Calculated properties

| Crystal | Symmetry | Case | Method | Remark | Result |
|---|---|---|---|---|---|
| a single Na adatom on monolayer 1T-PtS2 | - | - | transition-state theory on HSE06//r²SCAN+rVV10 with r²SCAN+rVV10's prefactor | the same calculation in r2SCAN+rVV10 missed its lab check on barriers; the program warned about an electronic state; may depend on the cell and k-mesh | single-path hopping rate in the most favourable direction at 25 °C 7.5e+10 s⁻¹ |
| InGaZnO4 | #10 | fluorine–hafnium complex (F_i–Hf_In), ordered-cation cell, In site, coordination number 6 (O), d_avg = 2.19 Å, M = 1 μB (q = +1), M = 0 μB (q = 0), metastable at q = 0 | DD-r²SCAN + one-dimensional multiphonon theory with HSE06 coupling | from an extrapolated curve; other routes probably dominate; such values missed their lab check badly, and real capture can be far faster | hole-capture cross section of the 0 charge state at 300 K, direct multiphonon process 1.3e-17 cm² |
| alpha-Al2O3 | #167 | yttrium–gallium complex (Y_Al–Ga_Al), charge +1, spin 1/2, about C1 symmetry, nucleus: O with 3 Al at 1.87 to 2.00 Å, with the most spin | DFT-HSE06 | - | Fermi contact hyperfine coupling a_iso of ¹⁷O -45.7 MHz; ¹⁷O dipolar hyperfine coupling T (A∥ = a_iso + 2T) -109 MHz; nuclear quadrupole coupling constant of ¹⁷O -11.5 MHz; ηQ 0.24; spin-up minus spin-down electron count in the atom's Voronoi cell 0.682 electrons; integrated s spin density inside the atomic PAW sphere 0.011 electrons |
| a free-standing (110) film of 8 cation layers cut from tetragonal (P42/nmc) HfO2 | - | indexed on a 3.6 × 3.6 × 5.2 Å cell, in-plane lattice relaxed, with areas as cut, bare | r²SCAN+rVV10 | not checked against measurements | mean cation–anion bond length in cation layer 7 (numbered from the higher-vacuum-level side) 2.120 Å; mean cation–anion bond length in cation layer 8 (numbered from the higher-vacuum-level side) 2.044 Å |
| H interstitial at the (114)[1-10] symmetric tilt GB in C11b MoSi2 | - | one segregated atom for every 0.81 nm² of boundary | DFT-PBEsol | not checked against measurements; the fracture surfaces are metastable | Rice-Wang change in cleavage work per impurity atom (negative when embrittling), impurity at its minimum-energy site on either cleaved surface -0.73 eV |
| gaseous Ga(SMe)3 | - | name: tris(methanethiolato)gallium | G0W0@ωB97X-D3(BJ)//ωB97X-D3(BJ) | - | binding energy of the occupied level numbered 1 from the HOMO, degenerate sets counted once 9.1 eV |
| vapor-phase conversion of MoF5 and BCl3 into MoClF4 and BCl2F by exchange of ligands | - | - | ωB97M-V//ωB97X-D3(BJ) | - | Eckart tunneling correction factor for the highest transition state at 100 °C 1; Eckart tunneling correction factor for the highest transition state at 200 °C 1; Eckart tunneling correction factor for the highest transition state at 300 °C 1; Eckart tunneling correction factor for the highest transition state at 400 °C 1 |
| the reaction NiCp(NO)(g) + 2 AlI3(g) + 4 H2(g) → NiAl(s) + AlCp(g) + 1/2 N2(g) + H2O(g) + 6 HI(g) | - | - | r²SCAN+rVV10//rev-vdW-DF2 | this method missed its lab check, putting depositions too far uphill | E_elec(products) − E_elec(reactants) 2.69 eV; Gibbs free energy of reaction at 200 °C and 1 bar partial pressure of each gas 1.53 eV; Gibbs free energy of reaction at 300 °C and 1 bar partial pressure of each gas 1.29 eV; Gibbs free energy of reaction at 400 °C and 1 bar partial pressure of each gas 1.05 eV |
| bulk GaF3 | R-3c | etch reaction GaF3(s) + Hdmae(g) → GaF2(dmae)(g) + HF(g) (dmae = 2-dimethylaminoethoxide) | HSE06-D3(BJ)//r²SCAN+rVV10 | only r2SCAN+rVV10 has a lab check's verdict | ΔE_rxn per atom removed (overall reaction) 1.51 eV |
| Rh(acac)(CO)2 adsorbed on the (211) surface of Rh precovered by Si at 4.5 per nm² | - | 1.78 nm² cell, acac: acetylacetonate | rev-vdW-DF2 | this method missed its lab check on clean surfaces; an adsorbed state may be short-lived | adsorption energy relative to that on the clean surface (positive = destabilized) 0.54 eV |
| pristine (10-10) surface of wurtzite ZnO | - | ordered monolayer of the amine C12H27N (R-NH2 → RNH2*, R = dodecyl), areal density 3.98 nm⁻², 2-molecule supercell | optB88-vdW on rev-vdW-DF2 geometries | not checked against measurements | reaction energy per molecule relative to the uncoated surface and gas-phase molecules (negative = favorable) -2.72 eV |
| IrO2 | P42/mnm | Ga on O's site | PBEsol on r²SCAN geometries | not checked against measurements | defect formation energy of dissolved Ga, chemical potentials set by bulk Ga and O2 4.44 eV |
| amorphous 1:2:1 indium-gallium-zinc oxide | - | O atom (bonded to 3 In at 2.07 to 2.20 Å), no defects, quench #5 | DFT-r2SCAN | such values missed their lab check; a learned potential made the glass | ¹⁷O NMR quadrupolar coupling parameter C_Q 4.59 MHz; asymmetry parameter η of the electric field gradient tensor 0.85 |
| monocation [Mg(C2HO4)(H2O)4]⁺ in water solution | - | octahedral, singlet, ligand bound by 2 carboxyl O, protonated at carboxyl O; ligand, in any protonation state: oxalate | B3LYP-D4/C-PCM with no outer waters | - | Mg–O(carboxy) bond length, shortest 2.066 Å; maximum Mg–O(carboxyl) bond distance 2.157 Å; shortest Mg–OH2 bond length 2.067 Å; maximum Mg–O distance to coordinated water 2.085 Å |
| a single Ta adatom on Al(111) under 1.5% of biaxial tension | - | - | r²SCAN+rVV10 | the adatom is metastable, as it's lower once it enters or rearranges the surface | adatom–surface-atom exchange energy -3.244 eV |
| an As vacancy with added F near the interface of Al2O3 on As-terminated GaAs(001) | - | 0.7 Å into the GaAs from interface 1, the upper As-terminated (001) face of GaAs against Al2O3 | DFT-HSE06 | one site in one model; its depth differs with its charge | M_tot (spin) for charge state 0 0.00 Bohr magnetons; shortest bond length of the F atom, to Al, charge state 0 1.748 Å; IAO charge of the F atom, charge state 0 -0.51 e |